Computed values

r²SCAN run on Nb11Os (Immm), under an applied pressure of 3 GPa finished: distance from Os to its farthest first-shell neighbor = 2.803 Å, ΔV/V = -1.527 %